Compound	System	Functional	Remark	Diffusion cross section at 100 eV [Å²]	Diffusion cross section at 300 eV [Å²]	Diffusion cross section at 1000 eV [Å²]	Diffusion cross section at 3000 eV [Å²]
an isolated pair of neutral Cr and Hf atoms	lowest electronic state found, classical scattering by the repulsive part of the potential, by centre-of-mass energy	scalar-relativistic LDA	not checked against measurements	3.76	2.50	1.47	0.805